Calculated properties

[PET-OMat-S (machine-learned potential)] ordered Sc0.8In0.2N [#166], neutral nitrogen self-interstitial (N(i)), 30-atom supercell, elemental reference states: formation energy = 3.2 eV
[PBEsol] ordered ZnSe0.5S0.5 [#156], neutral sulfur-site vacancy (V(S)) (site 2 of 2), 32-atom supercell, elemental reference states: formation energy = 3.8 eV
[SevenNet-l3i5 (machine-learned potential)] anti-CdI2-type Ag2F, neutral fluorine-site vacancy (V(F)), 27-atom supercell, F-rich conditions: formation energy = 3.0 eV
[LDA] PbHgS2 [R3m], neutral Hg-on-Pb antisite, 28-atom cell, from the pure elements (remark: doubtful: it includes the strain energy of another functional's geometry): formation energy = 0.7 eV
[PBE] Ge4SnC3 [#156], neutral tin-site vacancy (V(Sn)), 32-atom supercell, elemental reference states (remark: doubtful): formation energy = 3.1 eV
[PBEsol+D3(BJ)] ordered BiSbSe1.5Te1.5 [#8], neutral bismuth on the antimony site (Bi(Sb)) (site 1 of 2), 30-atom supercell, elemental reference states (remark: doubtful: it includes the strain energy of another functional's geometry): formation energy = -0.3 eV
[SevenNet-l3i5 (machine-learned potential)] C54 TiSi2 [#70], neutral silicon-site vacancy (V(Si)), (001) biaxial strain ε = +2.4%, 36-atom cell, Si-rich limit: formation energy = 1.7 eV
[optB86b-vdW] MoVS2Se2 [#156], neutral hydrogen interstitial (H(i)), 24-atom supercell, elemental reference states (remark: doubtful: it includes the strain energy of another functional's geometry): formation energy = -0.1 eV
[PBEsol] HfTi3O8 [C2/m], neutral O vacancy (site 3 of 3), 36-atom cell, from the pure elements: formation energy = 4.9 eV
[SevenNet-l3i5 (machine-learned potential)] GaS, neutral S-on-Ga antisite in a sheet, 36-atom cell, S-rich: formation energy = 1.4 eV
[r²SCAN] CSi2 [#156], neutral carbon-site vacancy (V(C)) (site 2 of 2), 24-atom supercell, Si-rich conditions (remark: doubtful: it includes the strain energy of another functional's geometry): formation energy = 3.9 eV
[PET-OMat-S (machine-learned potential)] rock-salt RbBr [Fm-3m], neutral Rb vacancy, 32-atom cell, Br-rich: formation energy = -0.8 eV